{"formula": "amorphous 2:2:1 indium-gallium-zinc oxide", "case": "In atom (bonded to 6 O at 2.14 to 2.37 Å), defect-free quenched configuration #7", "xc": "r2SCAN", "remark": "such values missed their lab check, which had only other elements; a learned potential made the glass", "C_Q(¹¹⁵In) [MHz]": -134, "ηQ": 0.63}
{"formula": "Ge(100)-(2×1):H,OH (one of each per dimer, OH at the same end of every dimer in a row)", "case": "gain peak (mostly the Ge-H stretch of GeH bonded to three Ge) in the infrared difference spectrum (after less before, reacting groups only, field normal to the surface, 20 cm-1 line width) of the step O-H* + HfCl4 → O-HfCl3* + HCl, cell covering 1.3 square nanometres", "xc": "r²SCAN+rVV10", "remark": "the product may have lower forms", "ν̃_harm [1/cm]": 2100}
{"formula": "polar orthorhombic (Pca21) Hf0.5Zr0.5O2 with Ce on 18.8% of the cation sites", "case": "stress-free, one quasi-random Hf13Zr13Ce6O64 cell, uniform polarization reversal through the tetragonal structure", "xc": "r²SCAN+rVV10", "volume per cation at the transition state [Å3]": 34.84, "calculated E_gap (at the transition state) [eV]": 2.40}
{"formula": "amorphous 1:1:2 indium-gallium-zinc oxide", "case": "O atom (bonded to 1 Ga and 2 Zn; to 1 In, 1 Ga and 2 Zn without the defect; 2.75 Å from the defect) at an O vacancy holding one H (charge +1; as H on metal; the missing O was bonded to 3 In and 1 Zn; nearest metals Zn at 1.9 Å, In at 2.2 Å, In at 2.3 Å, In at 2.7 Å and Zn at 3.6 Å)", "xc": "r2SCAN", "remark": "such values missed their lab check; a learned potential made the glass; includes a lasting rearrangement of the glass", "nuclear quadrupole coupling constant C_Q of ¹⁷O [MHz]": 2.61, "ηQ": 0.68}